Q: What does r2SCAN+rVV10 give for the ligand transfer F* + AlCl(CH3)2 → Cl* + AlF(CH3)2, which hands Cl to a top Zr atom (originally bonded to 5 F and 3 O; already with 2 Cl in place of as many F) on F-covered monoclinic ZrO2(-111), 18.0 F atoms/nm² (surface unit cell of 1.33 nm²) (remark: the starting surface has a lower form; the surface is metastable, as it has a lower form)?
A: The q_TS(F) of the reacting atom (Bader) is -0.84 e, the q_TS(Al) of the reacting atom (Bader) is 2.44 e and the q_TS(Cl) of the reacting atom (Bader) is -0.65 e.